Computed values

intermetallic WPd<sub>2</sub> (Immm), V<sub>Pd</sub><sup>×</sup>, 27-atom simulation cell by r2SCAN+rVV10 => density of states within about 0.4 eV of the Fermi level 0.553 states/eV per atom
calcium zinc nitride (Ca<sub>3</sub>ZnN) (Pm-3m) by hybrid DFT (HSE06) => density of states within about 0.4 eV of the Fermi level 0.417 states/eV per atom